Computed values

- CdBeGeSe4 [I-4]: r2SCAN+rVV10 density 5.06 g/cm³, energy above competing phases 18 meV/atom, cohesive energy 3.46 eV/atom
- NiAs-type PtSb [P63/mmc]: GGA-PBEsol density 12.77 g/cm³, states at Fermi level 0.46 per eV per atom
- Nd2Hf2O7 pyrochlore: r²SCAN density 8.28 g/cm³, energy above competing phases -65 meV/atom; vs measured: density = 8.38 g/cm³
- Ba2CaCl6 [P-62m]: r²SCAN density 3.64 g/cm³, energy above competing phases 29 meV/atom, cohesive energy 4.40 eV/atom
- Ca3O2Te [P-3m1]: r²SCAN density 4.10 g/cm³, energy above competing phases 332 meV/atom, cohesive energy 4.82 eV/atom
- Th2TcAl3 [R-3m]: r²SCAN density 8.72 g/cm³, energy above competing phases 47 meV/atom, cohesive energy 5.26 eV/atom, states at Fermi level 0.58 per eV per atom
- SrB2S4 [I422]: r2SCAN+rVV10 density 2.93 g/cm³, energy above competing phases 8 meV/atom, cohesive energy 4.95 eV/atom
- LaB3O6 [C2/c]: r²SCAN density 4.20 g/cm³, energy above competing phases 2 meV/atom, cohesive energy 6.93 eV/atom; vs measured: density = 4.18 g/cm³ (monoclinic, single crystal)